Simulation summary

short-circuited W(110)/Hf0.5Zr0.5O2(001)/W(110) capacitor with a polar Pca2_1 film, 8 cation planes thick, ordered alloy, bcc W strained to fit the film, abrupt single-domain model, polarization counted from cubic fluorite, with Al in place of all the outermost cations and 1/2 O removed for each outermost cation at its top interface / LDA on r²SCAN+rVV10 geometries (remark: not checked against measurements; such voltages were far off in lab checks, mostly with the wrong sign) / built-in bias from the top-minus-bottom electron barrier difference at zero electric displacement 0.24 V